Formula  Case  Theory  Remark  Result
low-cristobalite SiO2(101) with 4.9 single silanol groups per square nanometre  reaction O-H* + VOCl3 → O-VCl3(OH)* (addition across a double bond), surface supercell of 1.63 nm²  r2SCAN+rVV10  not checked against measurements; a lower path may exist  activation energy from the adsorbed state 1.02 eV; apparent barrier referenced to separated reactants 0.50 eV; reverse barrier 0.66 eV; overall barrier height, largest energy difference between any state and a later, higher one 1.02 eV
H-terminated Ge(110) except at the reaction site  reaction GeH3SiH3(g) → GeH3* + SiH3* (dissociative adsorption) at two bonded surface atoms (bare Ge and bare Ge), surface supercell of 1.36 nm²  rev-vdW-DF2//r2SCAN+rVV10  r2SCAN+rVV10 missed its lab check on barriers; a lower path may exist  activation energy from the adsorbed state 0.67 eV; apparent barrier referenced to separated reactants 0.29 eV; overall barrier height, largest energy difference between any state and a later, higher one 0.67 eV